First-principles data

ScSiO2N in Pna2_1 by DFT (r2SCAN) -> net magnetization 0.00 μB per atom